{"formula": "orthorhombic RbNa2H3", "sg": "Immm", "case": "(010) facet, film 9.5 angstroms in thickness", "xc": "DFT-HSE06", "calculated band gap [eV]": 3.99}
{"formula": "BaSn2O3", "sg": "Pnna", "case": "neutral Ba vacancy, 24-atom cell, from the pure elements", "xc": "DFT-PBEsol", "formation energy [eV]": 6.44}
{"formula": "Cr3Si-type Ti3Pt", "case": "Mo_Ti, 1 out of 24", "xc": "OFR2", "remark": "doubtful: it includes the strain energy of another functional's geometry", "substitution energy [eV]": 0.08}
{"formula": "hexagonal ScCr6Ge6", "sg": "P6/mmm", "case": "(10-11) facet, film 11.5 angstroms in thickness", "xc": "HISS", "calculated band gap [eV]": 0.00}
{"formula": "SrAu2P", "sg": "I-4m2", "case": "(100) surface, 6.5 Å film", "xc": "DFT-HSE06", "calculated band gap [eV]": 0.00}
{"formula": "cubic lanthanum oxide", "case": "Gd_La (site 1 of 2), 1 out of 16", "xc": "DFT-PBEsol", "net spin moment of the cell [μB]": 7, "largest spin moment on one atom [μB]": 6.768}
{"formula": "monoclinic KAsSe2", "sg": "Cc", "case": "Cl_Se (site 2 of 4), 1 out of 16", "xc": "DFT-PBEsol", "lattice constant a [Å]": 7.750, "lattice constant b [Å]": 10.53, "lattice constant c [Å]": 12.55, "change in volume per atom [%]": -0.150}
{"formula": "tetragonal dimanganese boride", "sg": "I4/mcm", "xc": "DFT-PBEsol", "density of states within about 0.4 eV of the Fermi level [states/eV per atom]": 0.961}
{"formula": "monoclinic Sc2AgGa2", "sg": "C2/m", "xc": "DFT-HSE06", "density of states within about 0.4 eV of the Fermi level [states/eV per atom]": 0.445}
{"formula": "monoclinic Ca2PbBr6", "sg": "C2/m", "case": "two-dimensional (2D) nanosheet, 2-layer stack", "xc": "DFT (LDA)", "electron affinity [eV]": 4.01}
{"formula": "TaMoS3Se", "sg": "P3m1", "xc": "rev-vdW-DF2", "density of states within about 0.4 eV of the Fermi level [states/eV per atom]": 0.355}
{"formula": "tetragonal ordered Cd0.5Zn0.5O", "sg": "I-42d", "case": "Ga_Zn, 1 out of 8", "xc": "vdW-DF3-opt2", "substitution energy [eV]": -1.19}